First-principles data

Cu2AgPt (I4/mmm, #139) was studied in GGA-PBEsol (remark: without LO-TO splitting), where its highest optical phonon frequency at Γ equals 227 cm^-1.